Compound; Space group; Case; Method; Result
Zr2O (101); #58; -; r²SCAN; γ_surf 1.82 J m⁻²
ScCrS3; P6322; -; HSE06; "maximum magnetic moment on an individual atom 2.73 Bohr magnetons; saturation magnetisation μ_0M_s 0.00 T; energy by which FM order is favored over the best competing order -78 meV per magnetic atom"
Mg2PdZnGe2; #115; spin-orbit: if heavy; r²SCAN; "ρph(300 K) along the most conductive axis 13.31 μΩ cm; ratio of the resistivity along the least conductive direction to that along the most conductive 1.64; Ziman resistivity ρe-ph at T = 77 K (r²SCAN plus SOC correction, if any) 2.68 μΩ cm; (1/ρ)(dρ/dT) of the phonon-limited resistivity at 300 K in r2SCAN with any SOC correction 0.356 % per K; electron transport relaxation time τtr at 300 K (Drude model, r2SCAN, incl. any SOC correction) 11.4 fs; ωp (r2SCAN + SOC correction, if any) 5.29 eV"
(BF3)3(OF2)2; #5; -; BSE on r²SCAN; "X-ray linear dichroism (XLD) at the oxygen K edge 23.09 Mb; BSE depth of the lowest-energy O K-edge XAS peak below the CBM 8.8 eV"
Ca4HfN4; #2; -; r²SCAN, averaged at 300 K, over all directions; average effective mass of holes 2.74 m_0
Sc5MoTcC7; #38; -; PBEsol; "mass density 4.94 g/cc; DOS at the Fermi level 0.27 per eV per atom"
Na7BiMg2HgTeO12; #3; -; r²SCAN; cell volume per atom 12.0 Å³/atom
LiW2O4IBr4 (100); #2; -; r²SCAN+rVV10; γ_surf 0.10 J m⁻²
Mo3NiB3; Cmcm; spin-orbit: if heavy; phonons alone in r²SCAN, at 300 K; "phonon contribution to the electrical resistivity at 300 K at the r2SCAN level, with any spin-orbit coupling (SOC) correction included 23.65 μΩ cm; electronic mean free path ℓ at T = 300 K from r²SCAN, with any spin–orbit coupling correction included 6.7 nm"
Ag2CdSiO4 (001); #82; -; r²SCAN; γ_surf 0.62 J m⁻²
SrErS2; #166; -; phonons alone in r²SCAN, at 300 K; electronic mean free path ℓ at T = 300 K calculated with r²SCAN 8.7 nm
OsBeGe; #107; temperature: 300; r²SCAN; "highest principal lattice thermal conductivity (LTC) at 300 K from an r2SCAN phonon BTE calculation 30.36 W/(m K); isotopically pure average lattice thermal conductivity at 300 K (r2SCAN, BTE) 32.31 W/(m K); r2SCAN BTE 4ph share of heat-carrying phonon scattering at T = 300 K 9.0 %; mean free path above which phonons carry half of the heat at 300 K (Boltzmann transport, r²SCAN) 62.6 nm; lattice contribution to the thermal conductivity along a at 300 K (Boltzmann transport, r2SCAN functional) 30.36 W/(m K); b-axis lattice thermal conductivity at 300 K from the Boltzmann transport equation with r2SCAN 30.36 W/(m K)"